Q: What does DFT (PBEsol) give for titanium self-diffusion along the symmetric [1-210] tilt grain boundary on the (10-12) plane in hcp Ti (remark: the same calculation in r2SCAN missed its lab check)?
A: The E_f(Ti_i) is 1.52 eV.